Q: What does r2SCAN give for RhTaO$_4$ (I4$_1$md) (at 600 kelvin)?
A: The frequency below which heat is carried in 100 nm grains (50%) is 107 cm-1 and the frequency below which heat is carried in 100 nm grains (90%) is 269 cm-1.

Q: What does r²SCAN+rVV10 give for NaPb$_2$LaS$_4$ (I4/mmm) (at 300 kelvin)?
A: The frequency below which heat is carried in 100 nm grains (50%) is 73 cm-1 and the frequency below which heat is carried in 100 nm grains (90%) is 162 cm-1.

Q: What does r2SCAN give for pyrite-type GeN$_2$ (Pa-3) (at 300 kelvin)?
A: The frequency below which heat is carried in 100 nm grains (50%) is 182 cm-1 and the frequency below which heat is carried in 100 nm grains (90%) is 363 cm-1.

Task: estimate the r²SCAN+rVV10 result for Ca$_5$Sb$_2$Te$_2$ (Cmce) (at 300 kelvin).
Answer: frequency below which heat is carried in 100 nm grains (50%) 44 cm-1 and frequency below which heat is carried in 100 nm grains (90%) 134 cm-1

Task: estimate the r2SCAN result for Ca$_2$OTe (P4/nmm) (at 600 kelvin).
Answer: frequency below which heat is carried in 100 nm grains (50%) 72 cm-1 and frequency below which heat is carried in 100 nm grains (90%) 273 cm-1

Q: What does r2SCAN give for Cu$_4$HfSe$_4$ (I-42m) (at 300 kelvin)?
A: The frequency below which heat is carried in 100 nm grains (50%) is 38 cm-1 and the frequency below which heat is carried in 100 nm grains (90%) is 75 cm-1.

Q: What does r2SCAN give for Al$_3$CrS$_6$ (R3) (at 300 kelvin)?
A: The frequency below which heat is carried in 100 nm grains (50%) is 102 cm-1 and the frequency below which heat is carried in 100 nm grains (90%) is 247 cm-1.

Task: estimate the r2SCAN result for BeGeAsP (Cc) (at 300 kelvin).
Answer: frequency below which heat is carried in 100 nm grains (50%) 94 cm-1 and frequency below which heat is carried in 100 nm grains (90%) 203 cm-1

Q: What does r²SCAN+U give for Mg$_2$Co$_3$O$_8$ (P-1) (at 300 kelvin)?
A: The frequency below which heat is carried in 100 nm grains (50%) is 129 cm-1 and the frequency below which heat is carried in 100 nm grains (90%) is 258 cm-1.

Task: estimate the r²SCAN+rVV10 result for Tl3Sc3PaS8 (R-3m) (at 600 K).
Answer: frequency below which heat is carried in 100 nm grains (50%) 71 cm-1 and frequency below which heat is carried in 100 nm grains (90%) 253 cm-1

Q: What does r2SCAN give for SbO(AsO4) (C2/c) (at 300 K)?
A: The frequency below which heat is carried in 100 nm grains (50%) is 80 cm-1 and the frequency below which heat is carried in 100 nm grains (90%) is 224 cm-1.

Q: What does r2SCAN give for GePN$_3$ (P2$_1$) (at 600 kelvin)?
A: The frequency below which heat is carried in 100 nm grains (50%) is 116 cm-1 and the frequency below which heat is carried in 100 nm grains (90%) is 230 cm-1.

Task: estimate the r2SCAN result for Sc2OSe2 (C2/m) (at 300 K).
Answer: frequency below which heat is carried in 100 nm grains (50%) 85 cm-1 and frequency below which heat is carried in 100 nm grains (90%) 199 cm-1

Task: estimate the r²SCAN+rVV10 result for BaGeP$_2$ (I-42d) (at 300 kelvin).
Answer: frequency below which heat is carried in 100 nm grains (50%) 49 cm-1 and frequency below which heat is carried in 100 nm grains (90%) 149 cm-1

Task: estimate the r²SCAN+rVV10 result for LaSeF (Pnma) (at 300 kelvin).
Answer: frequency below which heat is carried in 100 nm grains (50%) 49 cm-1 and frequency below which heat is carried in 100 nm grains (90%) 146 cm-1

Q: What does r2SCAN give for α-PbO2-type ZnF$_2$ (at 300 kelvin)?
A: The frequency below which heat is carried in 100 nm grains (50%) is 83 cm-1 and the frequency below which heat is carried in 100 nm grains (90%) is 242 cm-1.

Task: estimate the r2SCAN result for Ba$_2$YCu$_5$S$_6$ (C2/m) (at 300 kelvin).
Answer: frequency below which heat is carried in 100 nm grains (50%) 42 cm-1 and frequency below which heat is carried in 100 nm grains (90%) 119 cm-1

Q: What does r2SCAN give for Na$_3$AsS$_3$ (P2$_1$3) (at 300 kelvin)?
A: The frequency below which heat is carried in 100 nm grains (50%) is 40 cm-1 and the frequency below which heat is carried in 100 nm grains (90%) is 111 cm-1.

Q: What does r²SCAN+rVV10 give for Ba$_3$AlS$_4$Br (Pnma) (at 300 kelvin)?
A: The frequency below which heat is carried in 100 nm grains (50%) is 37 cm-1 and the frequency below which heat is carried in 100 nm grains (90%) is 104 cm-1.

Q: What does r2SCAN give for CaTa2O3(PO4)2 (C2/c) (at 300 K)?
A: The frequency below which heat is carried in 100 nm grains (50%) is 71 cm-1 and the frequency below which heat is carried in 100 nm grains (90%) is 295 cm-1.

Task: estimate the r2SCAN result for SrMg$_2$P$_2$ (P-3m1) (at 600 kelvin).
Answer: frequency below which heat is carried in 100 nm grains (50%) 88 cm-1 and frequency below which heat is carried in 100 nm grains (90%) 207 cm-1

Q: What does r2SCAN give for Na$_2$Er$_2$O(BO$_3$)$_2$ (P2$_1$/c) (at 300 kelvin)?
A: The frequency below which heat is carried in 100 nm grains (50%) is 53 cm-1 and the frequency below which heat is carried in 100 nm grains (90%) is 201 cm-1.

Q: What does r²SCAN+rVV10 give for Ba$_2$SiS$_4$ (P2$_1$/m) (at 300 kelvin)?
A: The frequency below which heat is carried in 100 nm grains (50%) is 41 cm-1 and the frequency below which heat is carried in 100 nm grains (90%) is 159 cm-1.

Q: What does r2SCAN give for monoclinic CoGe (at 600 kelvin)?
A: The frequency below which heat is carried in 100 nm grains (50%) is 79 cm-1 and the frequency below which heat is carried in 100 nm grains (90%) is 215 cm-1.